Simulation summary

* Hf$_3$Zr$_3$ZnBi$_2$ in P31m, No. 157, neutral bismuth-on-zirconium antisite (BiZr), 27-atom supercell: r2SCAN meta-GGA mean outward displacement of first-shell atoms from the defect site 0.042 Å, displacement d$_{max}$ of the most displaced host atom 0.233 Å
* CaMg$_6$ZnO$_8$ in P4/mmm, No. 123, neutral vacancy on the oxygen sublattice (VO) (next to 2 Ca, 2 Mg and 2 Zn), 32-atom supercell: r2SCAN meta-GGA mean outward displacement of first-shell atoms from the defect site -0.012 Å, displacement d$_{max}$ of the most displaced host atom 0.084 Å
* AlMoCN in P3m1, No. 156, neutral molybdenum-on-aluminum antisite (MoAl), 36-atom supercell: r2SCAN meta-GGA mean outward displacement of first-shell atoms from the defect site 0.056 Å, displacement d$_{max}$ of the most displaced host atom 0.255 Å
* HfZrMnFe in F-43m, No. 216, neutral zirconium-on-manganese antisite (ZrMn), 32-atom supercell: DFT (PBEsol) mean outward displacement of first-shell atoms from the defect site 0.113 Å, displacement d$_{max}$ of the most displaced host atom 0.120 Å
* CuInAl$_4$O$_8$ in F-43m, No. 216, neutral vacancy on the aluminum sublattice (VAl), 28-atom supercell: r2SCAN meta-GGA mean outward displacement of first-shell atoms from the defect site 0.234 Å, displacement d$_{max}$ of the most displaced host atom 0.355 Å
* Al$_3$PAsSb in C222, No. 21, neutral vacancy on the antimony sublattice (VSb) (site 2 of 2), 72-atom supercell: r2SCAN meta-GGA mean outward displacement of first-shell atoms from the defect site -0.434 Å, displacement d$_{max}$ of the most displaced host atom 0.636 Å
* Ba$_3$SrMg$_4$ in P4/mmm, No. 123, neutral vacancy on the barium sublattice (VBa) (14-fold site), 32-atom supercell: r2SCAN meta-GGA mean outward displacement of first-shell atoms from the defect site -0.404 Å, displacement d$_{max}$ of the most displaced host atom 0.794 Å
* PdAu2Zn2 in R-3m, neutral Au vacancy, 35-atom cell: r2SCAN meta-GGA mean outward displacement of first-shell atoms from the defect site -0.123 Å, displacement d$_{max}$ of the most displaced host atom 0.356 Å
* Pd$_2$Ni$_{12}$Ge$_7$ in P-6, No. 174, neutral vacancy on the germanium sublattice (VGe) (site 3 of 3), 42-atom supercell: r2SCAN meta-GGA mean outward displacement of first-shell atoms from the defect site -0.101 Å, displacement d$_{max}$ of the most displaced host atom 0.281 Å
* MgCdS$_2$ in R3m, No. 160, neutral vacancy on the cadmium sublattice (VCd) (site 1 of 2), 32-atom supercell: r2SCAN meta-GGA mean outward displacement of first-shell atoms from the defect site 0.014 Å, displacement d$_{max}$ of the most displaced host atom 0.046 Å
* TaPt4Zn3 in P4/mmm, neutral Pt vacancy (next to 4 Pt, 4 Ta and 4 Zn), 32-atom cell: r2SCAN meta-GGA mean outward displacement of first-shell atoms from the defect site -0.034 Å, displacement d$_{max}$ of the most displaced host atom 0.065 Å
* AgIn$_2$ in Fm-3m, No. 225, neutral vacancy on the indium sublattice (VIn), 24-atom supercell: r2SCAN meta-GGA mean outward displacement of first-shell atoms from the defect site -0.015 Å, displacement d$_{max}$ of the most displaced host atom 0.035 Å
* TaMnPt$_2$ in P4/mmm, No. 123, neutral platinum-on-manganese antisite (PtMn), 32-atom supercell: r2SCAN meta-GGA mean outward displacement of first-shell atoms from the defect site 0.027 Å, displacement d$_{max}$ of the most displaced host atom 0.030 Å
* CaFeNiSi2 in I-4m2, neutral Si vacancy, 45-atom cell: r2SCAN meta-GGA mean outward displacement of first-shell atoms from the defect site -0.146 Å, displacement d$_{max}$ of the most displaced host atom 0.372 Å
* BaRhAl$_6$ in P4/mmm, No. 123, neutral aluminum-on-rhodium antisite (AlRh), 32-atom supercell: r2SCAN meta-GGA mean outward displacement of first-shell atoms from the defect site 0.155 Å, displacement d$_{max}$ of the most displaced host atom 0.156 Å
* CaMg$_6$La in P-6m2, No. 187, neutral magnesium-on-lanthanum antisite (MgLa), 48-atom supercell: r2SCAN meta-GGA mean outward displacement of first-shell atoms from the defect site -0.156 Å, displacement d$_{max}$ of the most displaced host atom 0.563 Å
* Cs$_2$Hg$_3$Ge$_2$S$_8$ in P-1, No. 2, neutral vacancy on the germanium sublattice (VGe), 30-atom supercell: DFT (PBEsol) mean outward displacement of first-shell atoms from the defect site -0.386 Å, displacement d$_{max}$ of the most displaced host atom 1.623 Å
* Ba$_2$IrCu in R3m, No. 160, neutral vacancy on the iridium sublattice (VIr), 28-atom supercell: r2SCAN meta-GGA mean outward displacement of first-shell atoms from the defect site 0.164 Å, displacement d$_{max}$ of the most displaced host atom 0.165 Å
* Ga$_8$TeSe$_5$S$_2$ in P1, No. 1, neutral tellurium-on-gallium antisite (TeGa) (site 6 of 8), 32-atom supercell: r2SCAN+D3(BJ) mean outward displacement of first-shell atoms from the defect site 0.271 Å, displacement d$_{max}$ of the most displaced host atom 0.777 Å
* ScHf$_3$Ir$_{12}$ in P4/mmm, No. 123, neutral vacancy on the iridium sublattice (VIr) (site 4 of 5), 32-atom supercell: r2SCAN meta-GGA mean outward displacement of first-shell atoms from the defect site -0.021 Å, displacement d$_{max}$ of the most displaced host atom 0.134 Å
* Cd$_4$Zn$_3$S$_5$Te$_2$ in R3m, No. 160, neutral tellurium-on-cadmium antisite (TeCd) (site 2 of 4), 42-atom supercell: r2SCAN meta-GGA mean outward displacement of first-shell atoms from the defect site 0.186 Å, displacement d$_{max}$ of the most displaced host atom 0.445 Å
* MgHfFe$_4$ in F-43m, No. 216, neutral vacancy on the hafnium sublattice (VHf), 24-atom supercell: DFT (PBEsol) mean outward displacement of first-shell atoms from the defect site -0.023 Å, displacement d$_{max}$ of the most displaced host atom 0.181 Å
* Sc5Co2As in Fmmm, neutral As-on-Co antisite, 32-atom cell: r2SCAN meta-GGA mean outward displacement of first-shell atoms from the defect site 0.090 Å, displacement d$_{max}$ of the most displaced host atom 0.321 Å
* Mg$_3$Y$_3$RhAgCu in P3, No. 143, neutral vacancy on the magnesium sublattice (VMg), 27-atom supercell: r2SCAN meta-GGA mean outward displacement of first-shell atoms from the defect site -0.009 Å, displacement d$_{max}$ of the most displaced host atom 0.177 Å
* Ba$_2$Al$_7$Ge in P-4m2, No. 115, neutral vacancy on the germanium sublattice (VGe), 40-atom supercell: r2SCAN meta-GGA mean outward displacement of first-shell atoms from the defect site 0.010 Å, displacement d$_{max}$ of the most displaced host atom 0.050 Å
* Hf5CuZn4 in P4/mmm, neutral Zn vacancy (site 2 of 2), 40-atom cell: r2SCAN meta-GGA mean outward displacement of first-shell atoms from the defect site -0.078 Å, displacement d$_{max}$ of the most displaced host atom 0.141 Å
* MgRhIn$_2$ in Cmcm, No. 63, neutral magnesium-on-rhodium antisite (MgRh), 24-atom supercell: r2SCAN meta-GGA mean outward displacement of first-shell atoms from the defect site 0.170 Å, displacement d$_{max}$ of the most displaced host atom 0.365 Å
* V$_6$MnIn in Pm-3, No. 200, neutral vanadium-on-indium antisite, 32-atom supercell: r2SCAN meta-GGA mean outward displacement of first-shell atoms from the defect site -0.089 Å, displacement d$_{max}$ of the most displaced host atom 0.090 Å
* Hf2ZrTaS8 in C2/m, neutral Zr-on-Hf antisite, 36-atom cell: r2SCAN+D3(BJ) mean outward displacement of first-shell atoms from the defect site 0.026 Å, displacement d$_{max}$ of the most displaced host atom 0.028 Å
* HgAl$_2$SeTe$_3$ in P1, No. 1, neutral vacancy on the tellurium sublattice (VTe) (site 1 of 3), 35-atom supercell: HSE06 hybrid DFT mean outward displacement of first-shell atoms from the defect site -0.388 Å, displacement d$_{max}$ of the most displaced host atom 1.664 Å
* Mg$_4$PdBi in C2/c, No. 15, neutral vacancy on the magnesium sublattice (VMg) (4-fold site), 24-atom supercell: r2SCAN meta-GGA (remark: doubtful: the result may have an error that comes from the set-up or the analysis) mean outward displacement of first-shell atoms from the defect site 0.049 Å
* chromium gallium carbide in R-3m, No. 166, neutral vacancy on the gallium sublattice (VGa), 28-atom supercell: DFT (PBEsol) mean outward displacement of first-shell atoms from the defect site -0.017 Å, displacement d$_{max}$ of the most displaced host atom 0.066 Å